Simulation summary

Formula; Space group; Theory; Heat of formation [eV atom⁻¹]
NaNiGe; I-42m, No. 121; r2SCAN; -0.14